ωB97X-D3(BJ) predicts that the pre-reaction adduct for gas-phase formation of Mo(CH3)Cl4 and SiCl(OSiH3)3 from MoCl5 and Si(CH3)(OSiH3)3 (doublet; second reactant: a molecular model of a methyl; surface modeled: a low-k organosilicate) has an entropy change from the isolated reactants at 298 K and 1 bar of -206.0 J/(mol K), a Mo–O bond length (additional bond between the reactants) of 2.29 Å, a MBO(Mo–O) for the additional bond between reactants 1 and 2 of 0.23, a sum of Hirshfeld charges on the atoms of the first reactant of 0.01 e and a sum of atomic spin populations over the first reactant of 0.98.